First-principles data

With optB86b-vdW on r²SCAN geometries, we obtain for Al vacancy hopping in CuAl$_{2}$ (copper dialuminide) [I4/mcm] (self-diffusion, chemical potential range limited by elemental solids or spontaneous vacancy formation, neighboring compounds on the phase diagram disregarded) (remark: the same calculation in r2SCAN missed its lab check; diffusion in real samples may be far faster) an activation energy of diffusion with equilibrium vacancies (Cu-rich) of 1.66 eV and an activation energy of diffusion with equilibrium vacancies (Al-rich) of 1.90 eV.
With r²SCAN+rVV10, we obtain for polar orthorhombic HfO$_{2}$ doped with 6.25% Ce (cation-site basis), dopant-ordered by filling adjacent cation planes perpendicular to the Pca2_1 c axis in turn (Hf$_{30}$Ce$_{2}$O$_{64}$ periodic cell, no epitaxial constraint, relaxed lattice) a mean Bader charge of Ce of 2.41 e, a mean Bader charge of Hf of 2.73 e and a mean Bader charge of O of -1.36 e.
With r²SCAN+rVV10//rev-vdW-DF2, we obtain for the reaction SiH3SiH* → SiH3* + SiH* on Si/Ti-terminated C54-TiSi2(131) (axes a < b < c) (remark: not checked against measurements; an adsorbate has partly split) a reaction energy (each species adsorbed separately) of -0.71 eV.
Calculations on the reaction of [Au(H$_{2}$O)$_{2}$]⁺ with C$_{2}$H$_{3}$N$_{3}$ in water to give [Au(C$_{2}$H$_{3}$N$_{3}$)(H$_{2}$O)]⁺ and H$_{2}$O (ligand, in any protonation state: 1,2,4-triazole) with ωB97M-V/SMD//B3LYP-D4 with no outer waters (remark: this method missed its lab check; the method's mean absolute error on like measurements is 8.1 log units) yield a log10 of the binding constant at 25 °C of 10.2 and a standard Gibbs energy of reaction at 25 °C of -58.3 kJ/mol.
Calculations on a free-standing (100) film of 6 cation layers cut from non-polar orthorhombic (Pbcn) ZrO2 (indexed on a 5.0 × 5.6 × 5.2 Å cell, with 1 H2O taken up on each face per 29 Å² cell) with r²SCAN+rVV10 (remark: the same calculation in HSE06 missed its lab check; the Pbcn crystal isn't quite a minimum; sensitive to the arrangement of H; the k-mesh can miss a band edge) yield an ionisation energy (from the bulk band edge, mean of both faces) of 7.25 eV.
Calculations on the surface reaction CHNH_ads → CH_ads + NH_ads on CoSi$_{2}$(111), Si termination with harmonic transition-state theory on RPBE//rev-vdW-DF2 yield a log10 of the forward rate constant in s⁻¹ (200 °C) of -0.8, a log10 of the forward rate constant in s⁻¹ (300 °C) of 1.7, a log10 of the forward rate constant in s⁻¹ (400 °C) of 3.5 and a log10 of the backward rate constant in s⁻¹ (300 °C, per site at unit coverages) of 9.7.
With PBEsol on r²SCAN geometries, we obtain for Mo on Ti's site in Ti2N [P42/mnm] (rich limits set by the pure elements or spontaneous vacancies, ignoring other compounds) (remark: not checked against measurements) a solution energy (Ti-rich, Mo from bulk Mo) of 1.25 eV and a solution energy (N-rich, Mo from bulk Mo) of -0.96 eV.
Calculations on an F atom (bonded to Si of the surface) of reacted BF3 (split into CH3BF2 (with CH3 from the slab, with no bond to the surface) and F (on Si)) on (111) face of silicon in which each topmost atom carries one CH$_{3}$ (adsorbed at a surface density of 0.87 × 10¹⁴ per cm²) with PBEsol ΔSCF on r²SCAN+rVV10 geometries (remark: not checked against measurements; other products may be lower) yield a core-level F 1s binding-energy shift (relative to F bonded to B in gaseous BF3) of -5.24 eV.
With r²SCAN+rVV10, we obtain for a surface Al atom (bonded to 6 Ru and 4 Al, and to Mg of the adsorbate; 0.1 Å below the adsorbate-free surface's top heavy atom) beside reacted MgCp2 (split into C5H5Mg (on Al and Ru) and C5H5 (on Ru)) on RuAl(110) (clean surface) (adsorbed at a surface density of 1.00 × 10¹⁴ per cm²) (remark: other products may be lower) a shortest bond length Al-Ru of 2.54 Å, a longest bond length Al-Ru of 2.59 Å, a shortest bond length Al-Al of 2.92 Å, a longest bond length Al-Al of 2.98 Å and a bond length Al-Mg (to the adsorbate) of 2.96 Å.
With transition-state theory on optB88-vdW//r²SCAN+rVV10, we obtain for the reaction HfCp(NMe2)3 → C11H22HfN3* + H* (by C-H scission; HfCp(NMe2)3 = (cyclopentadienyl)tris(dimethylamido)hafnium) at a full inhibitor layer of hexafluoroacetylacetone (enol) (bound by Hhfac → C5HO2F6* + ½ H2; 2.7 per nm²) on Cu(111) (clean surface) (in-plane cell area 1.48 nm², pressure of the gas 10 Pa) (remark: not checked against measurements; a product has no bond to the surface, and might desorb; an unconfirmed saddle; the inhibitors move aside, over an unknown barrier; with estimated vibrations) a log10 of the reverse rate constant in s⁻¹ (250 °C) of 1.3.
With DFT-r2SCAN, we obtain for (Sr, Hf)-codoped w-GaN with Sr on 25% and Hf on 25% of cation sites (zero stress, one Ga$_{24}$Sr$_{12}$Hf$_{12}$N$_{48}$ special quasirandom structure (SQS), single-domain) (remark: the same calculation in r2SCAN+rVV10 missed its lab check; uncertain, as one strain is very soft) a piezoelectric constant d33 of 16.7 pm/V, a piezoelectric constant d31 of -6.4 pm/V and a piezoelectric constant d15 of -4.6 pm/V.
With DFT-HSE06, we obtain for (O$_{2}$)_i in a-InZnO (In:Zn = 5:1) (void-adjacent site where it sits as triplet O$_{2}$ in charge state 0, neither O bonded to a metal) (remark: a learned potential made the glass; not checked against measurements, and a related check on crystals missed; one site in one model; includes a lasting rearrangement of the glass) an effective correlation energy U of 0.18 eV.
With PBE0-D3(BJ)//ωB97X-D3(BJ), we obtain for the gas-phase dissociative electron attachment e⁻ + GaCl2(OSiH3) → GaCl(OSiH3)⁻ + Cl (remark: not checked against measurements) a thermochemical threshold energy at 0 K of 1.21 eV.
With ωB97X-D3(BJ), we obtain for the ligand-exchange pathway from WOCl$_{4}$ + SiH$_{2}$Cl$_{2}$ to WH(O)Cl$_{3}$ + SiHCl$_{3}$ in the gas phase a W-Cl distance (reacting bond in the first reactant) of 2.28 Å, a W-Cl Mayer bond order (reacting bond in the first reactant) of 1.10, a Hirshfeld charge on the W in the first reactant of 0.69 e, a Si-H distance (reacting bond in the second reactant) of 1.47 Å, a Si-H Mayer bond order (reacting bond in the second reactant) of 0.94 and a Hirshfeld charge on the Si in the second reactant of 0.35 e.
Calculations on O interstitial in amorphous In-Ga-Zn-O (In:Ga:Zn = 10:1:1) (where, in charge state 0, a peroxide bond joins an O with 2.13 and 2.20 Å bonds to In and an O with 2.14, 2.29 and 2.47 Å bonds to In) with DFT-r2SCAN (remark: a learned potential made the glass; not checked against measurements, and a related check on crystals missed; a single hole may be bound too weakly; one site in one model) yield a transition level below conduction band (0/-1) of 0.88 eV, a transition level below conduction band (-1/-2) of 0.47 eV, a transition level above valence band (0/-1) of 0.21 eV and a transition level above valence band (-1/-2) of 0.62 eV.
With harmonic transition-state theory on rev-vdW-DF2, we obtain for the reaction Ru(C2H5)Cp(CO)2* → Ru(cyclo[CCHCHCHCH])(C2H5)(CO)2* + H* on Ru(0001) precovered with 5.0 C2H5 per nm² (periodic surface cell of 1.59 square nanometres) (remark: this method missed its lab check on clean surfaces' barriers; the layer rearranges into a higher form than its reference, and a lower one may exist; the search may have missed a lower arrangement of the layer; may be too fast, as any rise to the separated fragments isn't counted) a log10 of the forward rate constant in s⁻¹ (200 °C) of 9.6, a log10 of the forward rate constant in s⁻¹ (300 °C) of 10.2, a log10 of the forward rate constant in s⁻¹ (400 °C) of 10.7 and a log10 of the reaction probability per collision from the gas (300 °C, if the layer doesn't block it) of -1.3.